| Crystal | System | Functional | Remark | Result |
|---|---|---|---|---|
| amorphous In-Ga-O with In:Ga = 3:1 | In atom (bonded to 5 O; 3.26 Å from the defect) at an O vacancy (charge 0; the missing O was bonded to 4 In; nearest metals In at 1.7 Å, In at 2.2 Å, In at 2.4 Å, In at 2.8 Å and In at 3.3 Å) | LAK on r2SCAN geometries | such values missed their lab check, which had only other elements; a learned potential made the glass; it may ionize in a larger cell | ¹¹⁵In NMR quadrupolar coupling parameter C_Q 161 MHz |
| amorphous In-Zn oxide (In:Zn = 2:1) | In atom (bonded to 5 O; 3.36 Å from the defect) at interstitial H (charge +1; as a hydroxyl; nearest metals In at 2.6 Å, In at 2.6 Å, In at 2.9 Å, In at 3.4 Å and In at 3.5 Å) | r2SCAN meta-GGA | such values missed their lab check, which had only other elements; a learned potential made the glass; the sign means little, as η is near 1 | ¹¹⁵In NMR quadrupolar coupling parameter C_Q -141 MHz; quadrupolar asymmetry 0.91 |